Simulation summary

Ti₅TaAl₂C₄ (P3m1) was studied in HSE12s, where its volume per atom equals 12.5 Å³ per atom. La₄CuIn (P4/mmm) was studied in HSE06 (remark: doubtful: it relaxed to a cell whose proportions differ from the given one's by over 8%), where its volume per atom equals 32.5 Å³ per atom. Within PBEsol, SrAuCuGe2 (I-4m2) is found to have a volume per atom of 19.5 Å³ per atom. Within r2SCAN, AgRh₄Ti₅ (P4/mmm) is found to have a volume per atom of 15.2 Å³ per atom.